Calculations on a perovskite SrTiO3 supercell of 8 formula units with 1 Sr removed and 2 H added interstitially (lowest arrangement found, stress-free, space group Pm, pseudocubic axes a ≤ b ≤ c) with DFT-LDA (remark: not checked against measurements) yield a unit-cell dimension a of 3.835 Å, a length of lattice vector b of 3.866 Å, a length of lattice vector c of 3.869 Å, a V per formula unit of 57.37 Å^3 and a mean bridging-anion bond angle between neighbouring octahedra of 165.6 deg. With B2GP-PLYP-D3(BJ)//ωB97X-D3(BJ), we obtain for gas-phase SeO2F2 fragmenting into SeOF2 and atomic oxygen (remark: not checked against measurements) a D_0 of 2.04 eV.